{"formula": "rhombohedral InGaSeS2", "sg": "R3m", "xc": "r2SCAN+rVV10", "volume [Å³ per atom]": 23.1}